First-principles data

We ran DD-r2SCANH on La substituting for Ba in Ba2CaS3 in P-3m1 (25% La) (remark: doubtful) and found that its net spin magnetisation per cell is 0.125 μB and its maximum atom-resolved spin moment is 0.038 μB.